| formula | space group | case | method | remark | surface energy [J/m²] |
|---|---|---|---|---|---|
| CoNi4Al5 | C2/m | (100) surface, 11.7 Å film | r²SCAN+rVV10 | - | 2.38 |
| Au3Sn2Bi2 (110) | C2/m, No. 12 | 12.1 Å film | BEEF-vdW | doubtful: it includes the strain energy of another functional's geometry | 0.47 |
| Mg8Pt2Bi3 (110) | Cmmm, No. 65 | 15.3 Å film | HSE06 hybrid DFT | doubtful: it includes the strain energy of another functional's geometry | 0.65 |
| InGa4As2Sb3 (100) | I-4m2, No. 119 | 6.4 Å film | TM | doubtful: it includes the strain energy of another functional's geometry | 0.59 |
| RaCrS2 (100) | P4/nmm, No. 129 | 9.2 Å film | HSE06 hybrid DFT | doubtful: it includes the strain energy of another functional's geometry | 0.58 |
| KFeCl4 (001) | P21/c, No. 14 | 14.6 Å film | DFT-LDA | doubtful: it includes the strain energy of another functional's geometry | 0.11 |
| Hf3NbCN2 (010) | Imm2, No. 44 | 4.5 Å film | vdW-DF-cx | doubtful: it includes the strain energy of another functional's geometry | 1.98 |
| ordered Rb0.4Na0.6Br (010) | C2/m, No. 12 | 4.5 Å film | HSE06 hybrid DFT | - | 0.14 |
| NpOS | P4/nmm | (100) surface, 5.6 Å film | MACE-MPA-0 (machine-learned potential) | - | 0.99 |
| HfAuAl (10-10) | P-62m, No. 189 | 17.5 Å film | HSE06 hybrid DFT | doubtful: it includes the strain energy of another functional's geometry | 2.15 |
| TaAu2Cu (110) | P4mm, No. 99 | 10.1 Å film | EAM (force field) | - | 1.38 |
| TiTaCu (100) | P4/nmm, No. 129 | 9.5 Å film | GGA-PBEsol | - | 2.44 |
| La6NSe3S2 (010) | C2/m, No. 12 | 18.4 Å film | r2SCAN meta-GGA | - | 0.93 |
| Zr2Ti3RuN6 | C2/m | (010) surface, 13.8 Å film | vdW-DF-C09 | doubtful: it includes the strain energy of another functional's geometry | 2.90 |
| MgV4GaC2 (11-20) | P-6m2, No. 187 | 5.8 Å film | HSEsol | doubtful: it includes the strain energy of another functional's geometry | 2.79 |
| HfWO4 (100) | Cmmm, No. 65 | 13.5 Å film | rev-vdW-DF2 | doubtful: it includes the strain energy of another functional's geometry | 1.07 |
| Nb2CuC MAX phase (11-20) | - | 6.2 Å film | HSE06 hybrid DFT | doubtful: it includes the strain energy of another functional's geometry | 2.36 |
| Mg3Hf2TaN6 (100) | C2/m, No. 12 | 13.3 Å film | r²SCAN+SOC | doubtful: it includes the strain energy of another functional's geometry | 1.34 |
| Ti2PtAl3 (100) | Cmmm, No. 65 | 9.5 Å film | r2SCAN meta-GGA | - | 2.04 |
| RhAsTe | P213 | (001) surface, 6.2 Å film | DFT-LDA | doubtful: it includes the strain energy of another functional's geometry | 1.06 |
| Ba2MgBi2 (110) | Cmc21, No. 36 | 19.2 Å film | DFT-LDA | doubtful: it includes the strain energy of another functional's geometry | 0.80 |
| SrAu2Ga (11-20) | P63/mmc, No. 194 | 11.3 Å film | GGA-PBEsol | - | 0.84 |
| Ti4Fe (100) | I4/m, No. 87 | 10.6 Å film | GGA-PBEsol | - | 2.44 |
| TaFe (110) | Pm-3m, No. 221 | 4.3 Å film | HISS | doubtful: it includes the strain energy of another functional's geometry | 2.73 |